Computed values

Q: What does r²SCAN give for NdMgSi2(112) in I41/amd?
A: The work function Φ is 3.75 eV.

Q: What does GGA-PBEsol give for perovskite-type YRh3B(310) in Pm-3m?
A: The work function Φ is 4.21 eV.

Q: What does r²SCAN give for MnFe5Al6(010) in Cmmm?
A: The work function Φ is 4.59 eV.

Q: What does r2SCAN+rVV10 give for BiTe2(10-10) in P-3m1?
A: The work function Φ is 4.32 eV.

Task: estimate the r2SCAN+rVV10 result for the (10-11) surface of MgPdBi in P63/mmc.
Answer: work function Φ 4.26 eV

Q: What does r²SCAN give for Ni2BeAl(331) in Fm-3m (no spin)?
A: The work function Φ is 4.75 eV.

Task: estimate the r²SCAN result for PdThOTe(102) in P4/nmm.
Answer: work function Φ 3.21 eV

Q: What does r²SCAN give for CsSc3Th2S6(0001) in P-3m1?
A: The work function Φ is 1.89 eV.

Q: What does r²SCAN give for BaPt2Sn(11-24) in P63/mmc?
A: The work function Φ is 3.46 eV.

Q: What does r²SCAN give for Nb2Re(01-11) in P-3m1?
A: The work function Φ is 4.51 eV.

Q: What does r²SCAN give for WBe3(0001) in P-3m1?
A: The work function Φ is 5.00 eV.

Task: estimate the r²SCAN result for Ni2AlSi(10-11) in P63/mmc (no spin).
Answer: work function Φ 4.42 eV